Calculated properties

## the reaction Ir(MeCp)(chd)* → Ir(chd)* + (MeCp)* on Ir(211) precovered with 5.5 H per nm², 1.82 nm² cell, chd: 1,3-cyclohexadiene
harmonic transition-state theory on optB88-vdW//rev-vdW-DF2 results
remark: the same calculation in rev-vdW-DF2 missed its lab check on clean surfaces' barriers; an adsorbate's ring lies on the surface, and has nearly left its metal; may be too fast, as any rise to the separated fragments isn't counted
log10 of the forward rate constant in s⁻¹ at 200 °C: 11.5
log10 of the forward rate constant in s⁻¹ at 300 °C: 11.8
log10 of the forward rate constant in s⁻¹ at 400 °C: 12.1

## non-crystalline HfO₂ layer over a non-crystalline InGaZn₄O₇ underlayer, Zn atom (bonded to 3 O at 1.99 to 2.06 Å and 1 N at 2.00 Å; bonded to the added N; 7.0 Å into the amorphous InGaZn4O7 from the interface) at N on O's site with added H (charge 0; 6.8 Å into the amorphous InGaZn4O7 from the interface) in a stack
HSE06 ΔSCF results
remark: atoms' shifts narrowly missed their lab check; one small model of the interface
Zn 2p chemical shift relative to the same atom in the absence of the defect: -0.05 eV

## In3AlAs4 (space group P-43m), Nb on In's site, an ordered alloy
r²SCAN+rVV10 with HSE06 band edges results
remark: a further charge may be stable
lowest charge state that is stable: 0.00 e

## WSi2, (4 3 -1) surface, C11b structure, unreconstructed, vicinal to (110), lowest-energy edge termination in PBEsol at midway chemical potentials, whose least coordinated atom is Si with 5 neighbours, stoichiometric
PBEsol results
remark: not checked against measurements
E_surf: 2.64 J m-2

## GaN(10-10), with one F on each top Ga and one H on each top N, Hf atom (in Cl4Hf; bonded to 4 Cl, and to 2 F of the surface) of reacted HfCl4 (turned into Cl4FHf (with F from the slab, on F and Ga)), coverage 1.01 per nm²
HSE06 ΔSCF on r²SCAN+rVV10 geometries results
remark: not checked against measurements; other products may be lower; less sure for a transition metal in a compound
ΔEB(Hf 4f7/2) relative to Hf bound to 4 Cl in HfCl₄(g): -1.18 eV

## corundum (Al₂O₃), Tc-for-Al substitution (TcAl), charge +1, spin 3/2, about C3 symmetry, nucleus: O with 3 Al at 1.88 to 2.05 Å and 1 Tc at 2.00 Å, 2.0 Å from the atom with the most spin, mean of 3 alike
PBEsol on HSE06 geometries results
a_iso(¹⁷O): -0.66 MHz
A_dip(¹⁷O) (A∥ = A_iso + 2A_dip): 2.08 MHz
¹⁷O quadrupolar coupling constant CQ: 2.55 MHz
integrated spin magnetization in the atom's Voronoi volume: 0.078 electrons

## gaseous NbOF2, name: difluorooxoniobium
binary-encounter-Bethe (BEB) theory on G0W0 levels//ωB97X-D3(BJ) results
remark: not checked against measurements
total electron-impact ionization cross section at the peak: 8.21 Å²
electron energy at the ionization cross section maximum: 100 eV

## HfO2 (space group Pca21), F on O's site next to Sr on Hf's site, charge 0, spin 1/2, on the O site with 3 Hf at a mean 2.10 Å, about C1 symmetry, nucleus: O with 3 Hf at 2.03 to 2.14 Å, 4.54 Å from the atom with the most spin
HSE06 results
remark: this charge is never the stable one; the electron may be partly the host's own
smallest-magnitude principal value of the ¹⁷O hyperfine tensor: 0.15 MHz
principal component of A(¹⁷O) with the second-largest magnitude: 0.24 MHz
principal component of A(¹⁷O) with the largest absolute value: -7.54 MHz
core-polarisation term of the isotropic ¹⁷O HFCC: 2.06 MHz

## RhSi (space group Pnma, #62), random distribution of N on the Rh sublattice, 6.0 per 100 lattice sites, or 12% of the Rh sites
PBEsol results
remark: many defects may have changed form on relaxing
crystallographic density Dx: 7.44 g/cm3
volume change relative to the perfect crystal with the same number of lattice sites (uncertainty at least 0.5 percentage points): -0.6 %

## abstraction reaction WOF₄ + GeH₃ → WOF₃ + GeH₃F in the gas phase
transition-state theory with Eckart tunneling on PBE0-D3(BJ)//ωB97X-D3(BJ) results
remark: not checked against measurements; strong spin-orbit coupling is left out
log10 of the bimolecular rate constant in cm³/(molecule·s) at 100 °C (high-pressure limit): -14.2
log10 of the bimolecular rate constant in cm³/(molecule·s) at 200 °C (high-pressure limit): -13.9
log10 of the bimolecular rate constant in cm³/(molecule·s) at 300 °C (high-pressure limit): -13.7
log10 of the bimolecular rate constant in cm³/(molecule·s) at 400 °C (high-pressure limit): -13.5

## amorphous ternary oxide containing indium and gallium in a mole ratio of 1 to 5, Ga atom (bonded to 4 O; 3.44 Å from the defect) (the lower in shift of 2 such) at an O vacancy with one H 2.2 Å away (charge -1; as H on metal; the missing O was bonded to 3 Ga; the metals nearest to the vacant site are Ga at 1.5 Å, Ga at 1.6 Å, Ga at 2.2 Å, In at 3.2 Å and Ga at 3.4 Å)
r2SCAN results
remark: not checked against measurements; a learned potential made the glass; metals trap two of the electrons, and in HSE06 such forms are almost never as stable as charge +1; without the cell's charged background, about 0.2 eV higher per unit of positive charge; with the core hole its sign may differ
initial-state contribution to the Ga 1s binding energy shift from the average over Ga atoms in the defect-free film: -0.05 eV
initial-state Ga 1s core-level binding energy shift relative to the same atom in the defect-free structure: -0.18 eV

## C_i near the SiO₂/4H-SiC(1-100) interface, 6.2 Å into the 4H-SiC from interface 2, bonded to 1 C + 2 Si at charge +2, bonded to 4 Si at charge -2
HISS results
remark: one site in one model; the defect moves or rebonds away from this site; its depth differs with its charge; the same calculation in HSE06 missed its lab check
effective correlation energy U_eff at charge state -1: 0.46 eV

## wet-etch step in which aqueous NH₂O⁻ breaks the Si-H bond in silicon native oxide (modeled as the cluster Si(OSiH₃)(SiH₃)₂-H), 3 further explicit waters, etchant at 1 mol/L, associative path
PBE0-D3(BJ)/SMD//B3LYP-D4 results
remark: this method missed its lab check
Gibbs free energy barrier at 25 °C (largest rise from the reactants or any preceding minimum): 62.5 kJ/mol
per-bond log10 TST rate (rate in s⁻¹) for 1 M etchant at T = 25 °C: 1.8

## amorphous ternary oxide containing indium and gallium in a mole ratio of 1 to 1, hydroxyl's O at an O vacancy holding two H (charge +2)
LAK on r²SCAN geometries results
remark: such values missed their lab check; a learned potential made the glass; some sites aren't minima in HSE06
mean absolute nuclear quadrupole coupling constant C_Q of oxygen-17 across 8 sites: 6.19 MHz
smallest absolute ¹⁷O NQCC (C_Q) of 8 oxygen sites: 5.42 MHz
greatest magnitude of C_Q = e²qQ/h for ¹⁷O among 8 sites: 7.56 MHz
¹⁷O NQCC (C_Q) magnitude scatter (1σ, N = 8 sites): 0.79 MHz

## TaN (space group P-62m), Be migration by the vacancy mechanism, on Ta's site, paired with a vacancy of Ta
PBEsol on r²SCAN geometries results
remark: not checked against measurements; activation energies built on it missed their lab check
diffusion barrier along [001]: 4.26 eV
upper bound on the migration barrier for three-dimensional diffusion: 4.69 eV
highest transition-state energy among the impurity hops, referenced to the ground-state impurity–vacancy complex: 2.05 eV

## interstitial oxygen near the interface between amorphous Hf₀.₅Zr₀.₅O₂ and the underlying amorphous SiO₂, 1.2 Å into the amorphous Hf0.5Zr0.5O2 from interface 1, bonded to 3 Zr at charge +1, bonded to 3 Zr at charge -2
TASK results
remark: one site in one model; the glass itself may hold the carrier; includes a wider rearrangement of the stack; the defect moves or rebonds away from this site; not converged with the cell's size; the same calculation in HSE06 missed its lab check
Fermi level above the amorphous Hf₀.₅Zr₀.₅O₂ VBM at which charge states 0 and -2 have equal formation energy: 0.87 eV

## Si2CN4 (space group Aea2), Au on Si's site, with the pure elements as reservoirs
r²SCAN with HSE06 band edges results
remark: not converged with the cell's size; not checked against measurements
formation energy with the Fermi level at midgap: 8.11 eV
equilibrium charge state for a mid-gap Fermi level: -2 e

## reaction AlH₃(N(CH₃)₃)* → AlH₃* + N(CH₃)₃* on Ru(0001) carrying 9.8 preadsorbed O per nm², 1.02 nm² cell
harmonic transition-state theory on rev-vdW-DF2 results
remark: this method missed its lab check on clean surfaces' barriers; it may split as it lands; the barrier may be too high, as the path starts above the reactants' lowest state; may be too fast, as any rise to the separated fragments isn't counted
log10 of the forward rate constant in s⁻¹ at 200 °C: -3.4
log10 of the forward rate constant in s⁻¹ at 300 °C: -0.5
log10 of the forward rate constant in s⁻¹ at 400 °C: 1.6

## bixbyite In2O3 (space group Ia-3), Na on In's site, on the In site with 6 O neighbours at a mean 2.18 Å, net spin 1 μB at charge -1 and 0 μB at charge -2
HSE06 results
remark: one charge is never the lowest (negative U); such energies were too low in their lab check
vertical PL energy, conduction band electron captured by the defect at q = -1: 0.28 eV

## anatase (O₂Ti), Bi-for-Ti substitution (BiTi), net spin 1 μB at charge 0 and 0 μB at charge -1
HISS results
remark: one charge is never the lowest (negative U); the host also self-traps holes; such values missed their lab check
full width at half maximum of the emission band at 0 K for hole capture at charge -1: 0.59 eV

## wurtzite AlN (space group P63mc), Hf on Al's site next to Ti on Al's site, charge 0, spin 1, about C1 symmetry, nucleus: N with 2 Al at 1.82 to 1.85 Å, 1 Hf at 2.02 Å and 1 Ti at 2.02 Å, 2.02 Å from the atom with the most spin
r²SCAN on HSE06 geometries results
integrated spin magnetization in the atom's Voronoi volume: 0.080 electrons

## amorphous HfO2 on amorphous InGaZnO4, O atom (bonded to 1 Ga at 1.86 Å and 2 Hf at 2.02 to 2.13 Å; 0.7 Å into the amorphous HfO2 from the interface) in a stack
PBEsol ΔSCF on HSE06 geometries results
remark: atoms' shifts narrowly missed their lab check; one small model of the interface
O 1s binding energy shift relative to the average inside the amorphous HfO₂: 0.93 eV
initial-state ΔBE(O 1s) vs. mean line in the a-HfO₂ interior: 0.80 eV
O 1s binding-energy shift due to final-state effects (reference: average line inside the amorphous HfO₂ film): 0.13 eV

## amorphous ternary oxide containing indium and zinc in a mole ratio of 1 to 3, Zn atom (bonded to 4 O; 3.35 Å from the defect) at interstitial H (charge -1; as a hydroxyl; nearest metals Zn at 2.2 Å, Zn at 2.4 Å, Zn at 2.5 Å, Zn at 2.5 Å and Zn at 2.6 Å)
r2SCAN results
remark: such values missed their lab check; a learned potential made the glass; it may ionize in a larger cell; metals trap two of the electrons, and in HSE06 such forms are almost never as stable as charge +1
⁶⁷Zn quadrupole coupling C_Q (eQV_zz/h): 13.6 MHz
EFG asymmetry parameter η: 0.60

## aqueous conversion of [Ce(SO4)(OH)(H2O)7]⁺ (tricapped trigonal prismatic, singlet, ligand bound by 1 sulfuryl O) to [Ce(SO4)(OH)(H2O)5]⁺ (square antiprismatic, singlet, ligand bound by 2 sulfuryl O), balanced by liquid water; ligand, in any protonation state: sulfate
ωB97M-V/SMD//B3LYP-D4 with no outer waters results
remark: not checked against measurements
standard-state Gibbs free energy change (25 °C): -18.5 kJ/mol